{"compound": "cubic perovskite AgNiF3", "method": "r²SCAN+U", "net magnetic moment μ [μB per atom]": 0.00}
{"compound": "CaFe3O6", "space_group": "C2/m", "method": "DFT (r2SCAN)", "remark": "the magnetic order is undecided", "maximum local moment m_max [Bohr magnetons]": 3.80, "saturation magnetic polarisation J_s [T]": 0.37, "magnetic energy difference ΔE = E_other − E_FM (lowest-energy other order) [meV per magnetic atom]": -56}
{"compound": "Ca4Mg3In", "space_group": "#229", "method": "DFT (r2SCAN)", "net magnetic moment μ [μB per atom]": 0.00}
{"compound": "CaCu5-type YFe5", "method": "DFT (r2SCAN)", "bulk modulus K [GPa]": 118}